Li₂SrNb₂O₇ (lithium strontium niobium oxide) (I4/mmm) by WC -> calculated smallest direct gap 1.900 eV
C₆H₈B₂Se₄ (P-1) by HSE06+D3 -> calculated smallest direct gap 3.215 eV